r²SCAN+SOC predicts that Mo1 Zn7 (space group #225) (r2SCAN-optimized geometry) has a product of bulk resistivity and electron mean free path, ρ₀λ, for constant mean free path of 16.5 ×10⁻¹⁶ Ω m². BEEF-vdW on rescaled rev-vdW-DF2 geometries gives outward N diffusion at IrSi(011) (Si-terminated) (axes b < a < c, 1.3 N atoms/nm², from its most stable site up to 2.15 Å deep to that on the surface) (remark: not checked against measurements; a whole plane shifted sideways, so it may depend on the slab's size) an overall ΔE‡ (no ZPE correction) of 0.70 eV. r²SCAN+rVV10 gives a gain peak (mostly the O-H stretch of weakly hydrogen-bonded OH bonded to Si) in the infrared difference spectrum (after less before, reacting groups only, field normal to the surface, 20 cm-1 line width) of the step O-H* + Si(nPr)(OMe)3 → O-Si(nPr)(OMe)2* + MeOH on hydroxylated (101) face of α-cristobalite SiO2 with 4.9 OH nm⁻² present as single silanols (computational cell 1.6 nm² in area) (remark: such values missed their lab check in r2SCAN+rVV10; the product may have lower forms) a harmonic frequency of 3734 cm-1. r²SCAN+rVV10//rev-vdW-DF2 predicts that the reaction H2* + F* → HF* + H* on Si/Ti-terminated Ti5Si3(0001) (remark: not checked against measurements; run without spin, with rev-vdW-DF2's change with spin added; the program warned about an electronic state) has a ΔE of reaction with adsorbates at infinite separation of 1.11 eV.